DFT results

Within GGA-PBE, NbVO4 (Pmn2_1) (uniaxial strain ∥ [010]: +1.5%) is found to have a DOS near EF (about ±0.4 eV) of 0.433 states/eV per atom, a spin polarization around the Fermi energy of 68.88 % and a largest atomic spin magnetic moment of 1.663 μB.
HfZrNi2Al2 (Amm2) was studied in GGA-PBEsol, where its DOS near EF (about ±0.4 eV) equals 0.520 states/eV per atom.
Ti3V3Al2C4 (P3m1) was studied in GGA-PBE, where its DOS near EF (about ±0.4 eV) equals 0.443 states/eV per atom.
TaW2MoS8 (Pmm2) was studied in LDA, where its DOS near EF (about ±0.4 eV) equals 0.271 states/eV per atom.
Within r²SCAN, CoGa3 (P4_2/mnm) (-1.5% [001] uniaxial strain, lateral dimensions fixed) (remark: doubtful: the average over energy may be far from the value at the Fermi level itself, and can even change the other way) is found to have a DOS near EF (about ±0.4 eV) of 0.292 states/eV per atom.
WMo2ReS8 (Imm2) was studied in PBE+D3(BJ), where its DOS near EF (about ±0.4 eV) equals 0.236 states/eV per atom.
Cu2Cd2N (P4/mmm) was studied in GGA-PBEsol, where its DOS near EF (about ±0.4 eV) equals 0.354 states/eV per atom.
Within PW91, Ta3CN2 (Pmm2) (uniaxial strain ∥ [100]: -1.6%) is found to have a DOS near EF (about ±0.4 eV) of 0.238 states/eV per atom.
Within revPBE, Nb3S4 (P6_3/m) (remark: doubtful) is found to have a DOS near EF (about ±0.4 eV) of 0.384 states/eV per atom.
Bi8Se3Te (P3m1) was studied in PBE+D3(BJ), where its DOS near EF (about ±0.4 eV) equals 0.473 states/eV per atom.
LiPb (Amm2) was studied in r²SCAN, where its DOS near EF (about ±0.4 eV) equals 0.362 states/eV per atom.
Re4S3Se3Te2 (Pm) was studied in LDA, where its DOS near EF (about ±0.4 eV) equals 0.315 states/eV per atom.